Crystal  Symmetry  Functional  Result
FeNi2  Cmcm  r2SCAN  PDOS(EF) of iron 3d orbitals per eV per atom of Fe 0.64; PDOS(EF) of nickel 3d orbitals per eV per atom of Ni 0.44
InMnPdPt  I-4m2  r2SCAN  PDOS(EF) of manganese 3d orbitals per eV per atom of Mn 0.20; PDOS(EF) of palladium 4d orbitals per eV per atom of Pd 0.26; PDOS(EF) of platinum 5d orbitals per eV per atom of Pt 0.29; PDOS(EF) of indium 5s orbitals per eV per atom of In 0.058; PDOS(EF) of indium 5p orbitals per eV per atom of In 0.41
Ag14PdPt  Amm2  r2SCAN  PDOS(EF) of palladium 4d orbitals per eV per atom of Pd 0.32; PDOS(EF) of platinum 5d orbitals per eV per atom of Pt 0.40; PDOS(EF) of silver 4d orbitals per eV per atom of Ag 0.046
Cu2NSr6  P2_1/c  r2SCAN  PDOS(EF) of strontium 4d orbitals per eV per atom of Sr 0.55; PDOS(EF) of copper 3d orbitals per eV per atom of Cu 0.033; PDOS(EF) of nitrogen 2p orbitals per eV per atom of N 0.15
NiSc3Y3  C2/m  r2SCAN  PDOS(EF) of yttrium 4d orbitals per eV per atom of Y 0.92; PDOS(EF) of scandium 3d orbitals per eV per atom of Sc 0.97; PDOS(EF) of nickel 3d orbitals per eV per atom of Ni 0.44
GaHfPt  P-62c  r2SCAN  PDOS(EF) of hafnium 5d orbitals per eV per atom of Hf 0.55; PDOS(EF) of platinum 5d orbitals per eV per atom of Pt 0.15; PDOS(EF) of gallium 4s orbitals per eV per atom of Ga 0.018; PDOS(EF) of gallium 4p orbitals per eV per atom of Ga 0.18
N3ScTi2  Immm  r2SCAN  PDOS(EF) of scandium 3d orbitals per eV per atom of Sc 0.21; PDOS(EF) of titanium 3d orbitals per eV per atom of Ti 0.76; PDOS(EF) of nitrogen 2p orbitals per eV per atom of N 0.095
Ag3La4  I4/mmm  r2SCAN  PDOS(EF) of lanthanum 5d orbitals per eV per atom of La 1.00; PDOS(EF) of lanthanum 4f orbitals per eV per atom of La 0.12; PDOS(EF) of silver 4d orbitals per eV per atom of Ag 0.046
InPt4Zn3  I4/mmm  r2SCAN  PDOS(EF) of platinum 5d orbitals per eV per atom of Pt 0.14; PDOS(EF) of zinc 3d orbitals per eV per atom of Zn 0.008; PDOS(EF) of indium 5s orbitals per eV per atom of In 0.060; PDOS(EF) of indium 5p orbitals per eV per atom of In 0.27
SrCuAgGe2  I-4m2  r2SCAN  PDOS(EF) of strontium 4d orbitals per eV per atom of Sr 0.26; PDOS(EF) of copper 3d orbitals per eV per atom of Cu 0.13; PDOS(EF) of silver 4d orbitals per eV per atom of Ag 0.079; PDOS(EF) of germanium 4s orbitals per eV per atom of Ge 0.038; PDOS(EF) of germanium 4p orbitals per eV per atom of Ge 0.41
Al3Au2Mg2  C2/m  r2SCAN  PDOS(EF) of gold 5d orbitals per eV per atom of Au 0.075; PDOS(EF) of aluminum 3p orbitals per eV per atom of Al 0.36
Cr3Nb2Si  P6_3/mmc  r2SCAN  PDOS(EF) of niobium 4d orbitals per eV per atom of Nb 0.39; PDOS(EF) of chromium 3d orbitals per eV per atom of Cr 0.39; PDOS(EF) of silicon 3p orbitals per eV per atom of Si 0.12
Au6Ba12Ir  R-3  r2SCAN  PDOS(EF) of barium 5d orbitals per eV per atom of Ba 0.68; PDOS(EF) of iridium 5d orbitals per eV per atom of Ir 0.064; PDOS(EF) of gold 5d orbitals per eV per atom of Au 0.019
PdSc5Zn4  P4/mmm  r2SCAN  PDOS(EF) of scandium 3d orbitals per eV per atom of Sc 1.02; PDOS(EF) of palladium 4d orbitals per eV per atom of Pd 0.15; PDOS(EF) of zinc 3d orbitals per eV per atom of Zn 0.019
Fe4Rh15Ru  P4/mmm  r2SCAN  PDOS(EF) of iron 3d orbitals per eV per atom of Fe 0.44; PDOS(EF) of ruthenium 4d orbitals per eV per atom of Ru 1.32; PDOS(EF) of rhodium 4d orbitals per eV per atom of Rh 0.81
CScTeY  P-3m1  r2SCAN  PDOS(EF) of yttrium 4d orbitals per eV per atom of Y 0.25; PDOS(EF) of scandium 3d orbitals per eV per atom of Sc 0.11; PDOS(EF) of carbon 2p orbitals per eV per atom of C 0.037; PDOS(EF) of tellurium 5s orbitals per eV per atom of Te 0.001; PDOS(EF) of tellurium 5p orbitals per eV per atom of Te 0.12
TlCr2Br6  P-31m  r²SCAN+U+rVV10  PDOS(EF) of thallium 6s orbitals per eV per atom of Tl 0.030; PDOS(EF) of thallium 6p orbitals per eV per atom of Tl 0.072; PDOS(EF) of chromium 3d orbitals per eV per atom of Cr 0.90; PDOS(EF) of bromine 4p orbitals per eV per atom of Br 0.21
Ti4Rh5Ga  P4/mmm  r2SCAN  PDOS(EF) of titanium 3d orbitals per eV per atom of Ti 1.31; PDOS(EF) of rhodium 4d orbitals per eV per atom of Rh 0.66; PDOS(EF) of gallium 4s orbitals per eV per atom of Ga 0.13; PDOS(EF) of gallium 4p orbitals per eV per atom of Ga 0.23
PtTlH4  C2/c  r2SCAN  PDOS(EF) of platinum 5d orbitals per eV per atom of Pt 0.071; PDOS(EF) of thallium 6s orbitals per eV per atom of Tl 0.008; PDOS(EF) of thallium 6p orbitals per eV per atom of Tl 0.078; PDOS(EF) of hydrogen 1s orbitals per eV per atom of H 0.021
FeRuScTa  P4mm  r2SCAN  PDOS(EF) of scandium 3d orbitals per eV per atom of Sc 0.24; PDOS(EF) of tantalum 5d orbitals per eV per atom of Ta 0.25; PDOS(EF) of iron 3d orbitals per eV per atom of Fe 0.27; PDOS(EF) of ruthenium 4d orbitals per eV per atom of Ru 0.13
Y2Pt3ZnGe4  P-4m2  r2SCAN  PDOS(EF) of yttrium 4d orbitals per eV per atom of Y 0.35; PDOS(EF) of platinum 5d orbitals per eV per atom of Pt 0.18; PDOS(EF) of zinc 3d orbitals per eV per atom of Zn 0.011; PDOS(EF) of germanium 4s orbitals per eV per atom of Ge 0.037; PDOS(EF) of germanium 4p orbitals per eV per atom of Ge 0.25
Sc3Fe2Co7  R-3m  r2SCAN  PDOS(EF) of scandium 3d orbitals per eV per atom of Sc 0.41; PDOS(EF) of iron 3d orbitals per eV per atom of Fe 0.37; PDOS(EF) of cobalt 3d orbitals per eV per atom of Co 0.59
IrPd2Te4  C2/m  r2SCAN  PDOS(EF) of palladium 4d orbitals per eV per atom of Pd 0.40; PDOS(EF) of iridium 5d orbitals per eV per atom of Ir 0.40; PDOS(EF) of tellurium 5s orbitals per eV per atom of Te 0.044; PDOS(EF) of tellurium 5p orbitals per eV per atom of Te 0.48
C3Hf2S3Zr4  C2/c  r2SCAN  PDOS(EF) of hafnium 5d orbitals per eV per atom of Hf 0.25; PDOS(EF) of zirconium 4d orbitals per eV per atom of Zr 0.31; PDOS(EF) of carbon 2p orbitals per eV per atom of C 0.028; PDOS(EF) of sulfur 3p orbitals per eV per atom of S 0.027
BaCaIn4Sr2  R-3m  r2SCAN  PDOS(EF) of barium 5d orbitals per eV per atom of Ba 0.44; PDOS(EF) of strontium 4d orbitals per eV per atom of Sr 0.38; PDOS(EF) of calcium 3d orbitals per eV per atom of Ca 0.26; PDOS(EF) of indium 5s orbitals per eV per atom of In 0.045; PDOS(EF) of indium 5p orbitals per eV per atom of In 0.55
SrLaNi2P2  P-3m1  r2SCAN  PDOS(EF) of strontium 4d orbitals per eV per atom of Sr 0.16; PDOS(EF) of lanthanum 5d orbitals per eV per atom of La 0.32; PDOS(EF) of lanthanum 4f orbitals per eV per atom of La 0.045; PDOS(EF) of nickel 3d orbitals per eV per atom of Ni 0.41; PDOS(EF) of phosphorus 3p orbitals per eV per atom of P 0.23
AsCu5Pd4  C2/m  r2SCAN  PDOS(EF) of palladium 4d orbitals per eV per atom of Pd 0.28; PDOS(EF) of copper 3d orbitals per eV per atom of Cu 0.12; PDOS(EF) of arsenic 4s orbitals per eV per atom of As 0.074; PDOS(EF) of arsenic 4p orbitals per eV per atom of As 0.54
Au2Cu3Sc4  C2/m  r2SCAN  PDOS(EF) of scandium 3d orbitals per eV per atom of Sc 0.80; PDOS(EF) of copper 3d orbitals per eV per atom of Cu 0.090; PDOS(EF) of gold 5d orbitals per eV per atom of Au 0.073
Ag4PtY5  P4/mmm  r2SCAN  PDOS(EF) of yttrium 4d orbitals per eV per atom of Y 0.77; PDOS(EF) of platinum 5d orbitals per eV per atom of Pt 0.22; PDOS(EF) of silver 4d orbitals per eV per atom of Ag 0.061
GaRu6V5  Cmmm  r2SCAN  PDOS(EF) of vanadium 3d orbitals per eV per atom of V 1.13; PDOS(EF) of ruthenium 4d orbitals per eV per atom of Ru 0.39; PDOS(EF) of gallium 4s orbitals per eV per atom of Ga 0.019; PDOS(EF) of gallium 4p orbitals per eV per atom of Ga 0.085
AgAu2Cu5  Pbam  r2SCAN  PDOS(EF) of copper 3d orbitals per eV per atom of Cu 0.095; PDOS(EF) of silver 4d orbitals per eV per atom of Ag 0.047; PDOS(EF) of gold 5d orbitals per eV per atom of Au 0.086
AgAuPd2  I4/mmm  r2SCAN  PDOS(EF) of palladium 4d orbitals per eV per atom of Pd 0.54; PDOS(EF) of silver 4d orbitals per eV per atom of Ag 0.067; PDOS(EF) of gold 5d orbitals per eV per atom of Au 0.13